First-principles data

crystal  method  energy per unit interface area [J m⁻²]
α-FeSi2 on top of Si (100), with segregated Al  r2SCAN  1.11